DFT results

La6IrCoPt2 in R3, neutral La-on-Pt antisite (next to 1 Ir and 6 La), 30-atom cell / DFT (r2SCAN) / density of states N(E) averaged over approximately EF ± 0.4 eV: 0.866 states/eV per atom
D019 Ti3Sn in P63/mmc, #194, Ag on the Sn site, with 25% silver / DFT (LDA) (remark: doubtful: the average over energy may be far from the value at the Fermi level itself, and can even change the other way) / density of states N(E) averaged over approximately EF ± 0.4 eV: 1.196 states/eV per atom
Ti3Se4 in P63/m, Ir substituting for Ti, 1 in 12 / vdW-DF2 / density of states N(E) averaged over approximately EF ± 0.4 eV: 0.733 states/eV per atom
Sr2Au4InGa3 in P-4m2, #115 / vdW-DF-cx / density of states N(E) averaged over approximately EF ± 0.4 eV: 0.437 states/eV per atom
V7Co in Im-3m, #229, Mo on the vanadium site (next to 8 V), 1 of 28 replaced / r²SCAN+rVV10 / density of states N(E) averaged over approximately EF ± 0.4 eV: 1.172 states/eV per atom
WPd3Cu2 in P4/mmm, Co substituting for Cu, 1 in 8 / HISS / density of states N(E) averaged over approximately EF ± 0.4 eV: 0.350 states/eV per atom / spin polarisation of the electronic states near the Fermi level: -0.41 % / total spin moment per cell: 3.039 μB / largest local magnetic moment (spin contribution): 2.705 μB
RhCoNiAl in I-4m2 / DFT-PBEsol / density of states N(E) averaged over approximately EF ± 0.4 eV: 1.118 states/eV per atom / spin polarisation of the electronic states near the Fermi level: -39.97 % / largest local magnetic moment (spin contribution): 1.268 μB
Mg6CrNiO8 in P4/mmm, #123, neutral Mg vacancy defect (site 2 of 3), supercell of 32 atoms / BEEF-vdW / density of states N(E) averaged over approximately EF ± 0.4 eV: 0.107 states/eV per atom / spin polarisation of the electronic states near the Fermi level: 0.39 % / total spin moment per cell: 9.548 μB / largest local magnetic moment (spin contribution): 2.847 μB
Ti4Ir7Si6 in Im-3m, #229 / r²SCAN+D3(BJ)-ATM / density of states N(E) averaged over approximately EF ± 0.4 eV: 0.660 states/eV per atom
HfTiGaC in P-3m1, #164, Ge on the C site (next to 6 Ti), 1 of 8 replaced / DFT-PBEsol / density of states N(E) averaged over approximately EF ± 0.4 eV: 0.396 states/eV per atom
Mn3Ge in I4/mmm, #139, neutral Mn vacancy defect (site 2 of 2), supercell of 32 atoms / BLYP / density of states N(E) averaged over approximately EF ± 0.4 eV: 0.794 states/eV per atom / spin polarisation of the electronic states near the Fermi level: -32.82 % / total spin moment per cell: 5.781 μB / largest local magnetic moment (spin contribution): 2.587 μB
NbSn2S6, Sb on the Sn site in a sheet, 1 of 8 replaced / r²SCAN-L / density of states N(E) averaged over approximately EF ± 0.4 eV: 0.207 states/eV per atom